DFT results

## 4H-SiC, nearest-neighbor F_{i}–Al_{Si} pair, 4H polytype, charge -1, spin 1/2, on the hexagonal site of Si, about C1 symmetry, nucleus: Si with 1 F at 1.83 Å and 4 C at 1.90 to 1.93 Å, 1.9 Å from the atom with the most spin
DD-PBE0 on HSE06 geometries results
remark: this charge is never the stable one
spin density integrated over the atom's Voronoi cell: -0.006 electrons

## o-HfO2 (Pca2_1), nearest-neighbor Ta_{Hf}–Sr_{Hf} pair, charge -2, spin 1/2, about C1 symmetry, nucleus: Hf with 7 O at 1.95 to 2.28 Å, 3.96 Å from the atom with the most spin
DD-PBE0 on HSE06 geometries results
remark: the electron may be partly the host's own
spin density integrated over the atom's Voronoi cell: 0.005 electrons